First-principles data

- PtSi [Pnma], free-standing 1.45 nm thick (010) film, 8 atomic layers, 300 K, current along [100]: PBEsol + non-self-consistent spin-orbit coupling on rescaled r2SCAN geometries (remark: not checked against measurements) ballistic conductance per width 7.79 G₀/nm, ballistic conductance per cross-sectional area 0.420 ×10¹⁵ S/m², ratio to the bulk's ballistic conductance per area 0.931, ratio to the bulk's conductivity (at the same constant relaxation time) 0.567